Simulation summary

Co3Cu5 in Fmmm by DFT (PBEsol) → volume 11.0 Å³/atom
CdHgSeTe in P3m1, P on the Se site (site 1 of 3), 1 in 9 by r2SCAN+rVV10 → ΔE_sub 1.44 eV
CrAl7 in Fm-3m by HISS → density of states within about 0.4 eV of the Fermi energy 0.283 states/eV per atom, spin polarization ratio near the Fermi energy 5.74 %, max. atomic spin moment m_s 3.891 μB
MnNi4Si2Ge4 in I-42m by MACE-MPA-0 (machine-learned potential) → bulk modulus 128 GPa